Dy3GaO6 (dysprosium gallium oxide) (Cmc2_1); r²SCAN+rVV10 (remark: 4f moments left out); net moment 0.00 μB per atom
Al31RuO48 (aluminum ruthenium oxide) (R3); r2SCAN meta-GGA (remark: the magnetic order is undecided); net moment 0.01 μB per atom
Ta4Nb2C5 (tantalum niobium carbide) (C2/m); DFT (PBEsol); net moment 0.00 μB per atom
PdTi2O6 (P42/mnm); r²SCAN+U; net moment 0.00 μB per atom